First-principles data

We ran DFT-r2SCAN on an ordered alloy with Ir on 1 of 16 Ru sites in Ru in P63/mmc (neutral Ru15Ir cell of symmetry P-6m2, in tension along [0001], other stresses relaxed) and found that its true tensile stress (at 1% tensile strain) is 5.79 GPa, its true tensile stress (at 2.5% tensile strain) is 14.0 GPa, its true tensile stress (at 5% tensile strain) is 26.4 GPa, its true tensile stress (at 7.5% tensile strain) is 36.8 GPa, its true tensile stress (at 8.8% tensile strain) is 41.1 GPa and its true tensile stress (at 10% tensile strain) is 43.7 GPa.